First-principles data

Formula; Space group; Theory; Remark; BaLaNSe–SrLaNSe mixing energy (Pca21 endmembers as reference) [meV/atom]
BaSrLa₂N₂Se₂; Pc; AM05; doubtful: it includes the strain energy of another functional's geometry; 12.33